Calculated properties

At the DFT (LDA) level, a sheet of Ga6TeSe2S3 (+1.6% uniaxial strain along a shortest lattice vector) shows an average electron effective mass of 0.17 m0.
At the PET-MAD-S 1.6 (machine-learned potential) level, ZnSiBi2 [#156] shows a second-order elastic constant C44 of 16.74 GPa, a Voigt-Reuss-Hill Poisson ratio ν_VRH of 0.305, an isotropic aggregate VP of 3.135 km s⁻¹, an aggregate shear-wave velocity VS of 1.660 km s⁻¹ and a Debye temperature ΘD from the average sound velocity of 175.7 K.
According to PET-OMAD-S (machine-learned potential), CdHgIn2Al2O8 [Pm] (-1.6% biaxial strain in the (001) plane) has a strain energy of 4.575 meV per atom and an average in-plane stress (tensile positive) of -3.831 GPa.
At the DFT (PBEsol) level, Zr2TiVSi4 [#25] shows a density of states within about 0.2 eV of the Fermi energy of 0.519 states/eV per atom.